Calculated properties

Formula & Symmetry & Theory & Result \\
\hline
Ni2PdPt5 & P1 & r2SCAN meta-GGA & minimum Ni–Pt interatomic distance 2.65 Å; minimum Pd–Pt interatomic distance 2.71 Å; shortest Pt–Pt bond length 2.71 Å \\
La$_{2}$FeAgC & No. 123 & r2SCAN meta-GGA & minimum Fe–C interatomic distance 1.89 Å; minimum La–C interatomic distance 2.69 Å; minimum La–Ag interatomic distance 3.29 Å \\
Mg$_{3}$CuZn$_{8}$ & No. 160 & r2SCAN meta-GGA & shortest Zn–Zn bond length 2.50 Å; minimum Mg–Zn interatomic distance 2.89 Å; minimum Cu–Zn interatomic distance 2.90 Å \\
Fr$_{2}$TlF$_{5}$ & No. 123 & r2SCAN meta-GGA & minimum Tl–F interatomic distance 2.14 Å; minimum Fr–F interatomic distance 3.28 Å \\
tavorite Li$_{2}$FeV(PO$_{4}$)$_{2}$F$_{2}$ & - & r2SCAN+U & minimum P–O interatomic distance 1.52 Å; minimum Li–F interatomic distance 1.89 Å; minimum V–O interatomic distance 1.94 Å; minimum Fe–O interatomic distance 1.96 Å \\
Cu2Au2Sn & P4/mbm & r2SCAN meta-GGA & minimum Cu–Au interatomic distance 2.63 Å; minimum Au–Sn interatomic distance 2.87 Å \\
Ba$_{3}$LaTi$_{4}$O$_{12}$ & No. 123 & r2SCAN+U & minimum Ti–O interatomic distance 1.97 Å; minimum La–O interatomic distance 2.73 Å; minimum Ba–O interatomic distance 2.80 Å \\
Y$_{5}$Sc & No. 38 & r2SCAN meta-GGA & minimum Y–Sc interatomic distance 3.52 Å; shortest Y–Y bond length 3.52 Å \\
Ca$_{10}$V$_{6}$O$_{25}$ & No. 147 & r2SCAN meta-GGA & minimum V–O interatomic distance 1.69 Å; minimum Ca–O interatomic distance 2.28 Å \\
BaPd$_{2}$Ga & No. 166 & r2SCAN meta-GGA & minimum Pd–Ga interatomic distance 2.60 Å; minimum Ba–Pd interatomic distance 3.30 Å \\
Sc$_{4}$NiRh$_{2}$Au & No. 166 & r2SCAN meta-GGA & minimum Sc–Ni interatomic distance 2.71 Å; minimum Sc–Rh interatomic distance 2.71 Å; minimum Sc–Au interatomic distance 2.84 Å \\
Ca$_{8}$Ga$_{2}$Al & No. 12 & r2SCAN meta-GGA & minimum Ca–Ga interatomic distance 3.05 Å; minimum Ca–Al interatomic distance 3.23 Å \\
BaPdZrSe3 & P21/m & r2SCAN+rVV10 & minimum Pd–Se interatomic distance 2.50 Å; minimum Zr–Se interatomic distance 2.61 Å; minimum Ba–Se interatomic distance 3.23 Å \\
Ba$_{2}$AgZn$_{4}$Al$_{3}$ & No. 115 & r2SCAN meta-GGA & minimum Zn–Al interatomic distance 2.66 Å; minimum Ag–Zn interatomic distance 2.67 Å; minimum Ba–Al interatomic distance 3.52 Å \\
ScTi$_{2}$Ga$_{2}$ & No. 127 & r2SCAN meta-GGA & shortest Ga–Ga bond length 2.57 Å; minimum Ti–Ga interatomic distance 2.66 Å; minimum Sc–Ga interatomic distance 2.86 Å \\
Sr$_{2}$Pd$_{3}$Ga$_{4}$Ge & No. 115 & r2SCAN meta-GGA & minimum Pd–Ga interatomic distance 2.54 Å; minimum Ga–Ge interatomic distance 2.61 Å; minimum Sr–Ga interatomic distance 3.31 Å \\
LaNiIrGa$_{2}$ & No. 119 & r2SCAN meta-GGA & minimum Ir–Ga interatomic distance 2.44 Å; minimum Ni–Ga interatomic distance 2.44 Å; minimum La–Ga interatomic distance 3.24 Å \\
TaCl2F2 & Immm & r2SCAN+rVV10 & minimum Ta–F interatomic distance 1.88 Å; minimum Ta–Cl interatomic distance 2.41 Å \\
YSc$_{2}$Ag$_{2}$ & No. 63 & r2SCAN meta-GGA & minimum Sc–Ag interatomic distance 2.89 Å; minimum Y–Ag interatomic distance 3.06 Å \\
ilmenite CoMnO$_{3}$ & - & r2SCAN+U & minimum Mn–O interatomic distance 1.89 Å; minimum Co–O interatomic distance 1.99 Å \\
Ba$_{2}$CuMgMn$_{2}$F$_{14}$ & No. 2 & r2SCAN+U & minimum Mn–F interatomic distance 1.82 Å; minimum Cu–F interatomic distance 1.89 Å; minimum Mg–F interatomic distance 2.05 Å; minimum Ba–F interatomic distance 2.58 Å \\
Na$_{2}$AgCaF$_{6}$ & No. 1 & r2SCAN meta-GGA & minimum Ag–F interatomic distance 2.11 Å; minimum Ca–F interatomic distance 2.18 Å; minimum Na–F interatomic distance 2.20 Å \\
C7H7BrO & P21 & r2SCAN+rVV10 & minimum H–O interatomic distance 0.99 Å; minimum C–H interatomic distance 1.08 Å; shortest C–C bond length 1.39 Å; minimum C–Br interatomic distance 1.90 Å \\
RbBiCoF$_{6}$ & No. 143 & r2SCAN+U & minimum Co–F interatomic distance 2.02 Å; minimum Bi–F interatomic distance 2.20 Å; minimum Rb–F interatomic distance 2.75 Å \\
Y6Pd2Ag & Immm & r2SCAN meta-GGA & shortest Pd–Pd bond length 2.72 Å; minimum Y–Pd interatomic distance 2.76 Å; minimum Y–Ag interatomic distance 3.07 Å \\
Sr$_{3}$Pd$_{4}$As$_{4}$ & No. 71 & r2SCAN meta-GGA & minimum Pd–As interatomic distance 2.47 Å; minimum Sr–As interatomic distance 3.27 Å; minimum Sr–Pd interatomic distance 3.28 Å \\
WFe$_{5}$Ir$_{6}$ & No. 71 & r2SCAN meta-GGA & minimum Fe–Ir interatomic distance 2.59 Å; minimum W–Ir interatomic distance 2.67 Å \\
CaLa$_{5}$Au$_{6}$ & No. 71 & r2SCAN meta-GGA & minimum La–Au interatomic distance 3.20 Å; minimum Ca–Au interatomic distance 3.28 Å \\
CaIrPtSi$_{2}$ & No. 129 & r2SCAN meta-GGA & minimum Ir–Si interatomic distance 2.41 Å; minimum Pt–Si interatomic distance 2.43 Å; minimum Ca–Pt interatomic distance 3.15 Å \\
Y$_{2}$Pt$_{4}$GeSi$_{3}$ & No. 115 & r2SCAN meta-GGA & minimum Pt–Si interatomic distance 2.37 Å; minimum Pt–Ge interatomic distance 2.46 Å; minimum Y–Pt interatomic distance 3.20 Å \\
GdIn$_{3}$S$_{6}$ & No. 11 & r2SCAN meta-GGA & minimum In–S interatomic distance 2.54 Å; minimum Gd–S interatomic distance 2.77 Å \\
TiTaNb$_{14}$ & No. 65 & r2SCAN meta-GGA & shortest Nb–Nb bond length 2.82 Å; minimum Ta–Nb interatomic distance 2.86 Å; minimum Ti–Nb interatomic distance 2.86 Å \\